According to HSE06, tellurium-site selenium in α-GeTe (remark: this method missed its lab check) has an only stable charge of 0.00 e.